Calculated properties

Within HSE06 hybrid DFT, In3AlO6 (R-3) is found to have a volume of 12 Å³ per atom. CoIrSi4 (R-3m) was studied in GGA-PBEsol, where its density of states within about 0.2 eV of the Fermi level equals 0.339 states/eV per atom, its shear modulus (Hill average) equals 46.22 GPa, its Young's modulus (Hill average) equals 128.1 GPa, its elastic constant C11 equals 245.7 GPa, its elastic constant C12 equals 144.6 GPa and its elastic constant C13 equals 162.6 GPa. La2Mn2O3S2 (I4/mmm) was studied in r2SCAN meta-GGA, where its volume equals 17 Å³ per atom. Ba2BiTaO6 (C2/m) (uniaxially strained by +2% along [001]) was studied in GGA-PBEsol, where its lowest optical phonon at the zone centre (negative if imaginary) equals 61.20 cm⁻¹, its mean electronic relative permittivity equals 5.710 and its long-wavelength refractive index (mean over directions) equals 2.390.